formula	space group	system	theory	remark	result
substitutional Mg on the Al sublattice at the (211) twin boundary in θ-CuAl$_{2}$	-	one impurity atom per 0.74 nm²	PBEsol	not checked against measurements	energy change on moving the solute from a substitutional site in bulk CuAl$_{2}$ to the most stable segregation site -0.28 eV
monoclinic hafnium dioxide	P2$_{1}$/c	complex of a Sr substitutional on Hf and a F substitutional on O, charge 0, spin 1/2, on the O site with 3 Hf at a mean 2.08 Å, about C1 symmetry, nucleus: O with 1 O at 2.09 Å and 4 Hf at 2.19 to 2.43 Å, 2.09 Å from the atom with the most spin	DD-PBE0 on HSE06 geometries	this charge is never the stable one	Fermi contact hyperfine coupling a$_{iso}$ of ¹⁷O -77.5 MHz; electron–nuclear dipolar coupling constant T for ¹⁷O (A∥ = A$_{iso}$ + 2T) -66.4 MHz; ¹⁷O C$_{Q}$ -6.24 MHz; local spin population from Voronoi analysis 0.406 electrons
α-Al2O3	R-3c	Hf on Al's site next to Hf on Al's site, charge +1, spin 1/2, about D3 symmetry, nucleus: O with 3 Al at 1.85 to 2.00 Å and 1 Hf at 2.01 Å, 2.01 Å from the atom with the most spin, mean of 6 alike	DD-PBE0 on HSE06 geometries	-	Fermi contact hyperfine coupling a$_{iso}$ of ¹⁷O -1.09 MHz; electron–nuclear dipolar coupling constant T for ¹⁷O (A∥ = A$_{iso}$ + 2T) -1.97 MHz; local spin population from Voronoi analysis 0.018 electrons
Mo(110) with one threefold-site O atom per two top-layer Mo atoms (2×1 periodicity)	-	Si atom (bonded to 4 O) of intact adsorbed Si(OEt)4, coverage 0.89 × 10¹⁴ cm⁻²	RPBE ΔSCF on r2SCAN+rVV10 geometries	its lab check passed, but had no case like this; at best metastable, as a reacted form is lower	Si 2p3/2 binding energy (referenced to the Fermi level, calibrated to one measured line) 102.89 eV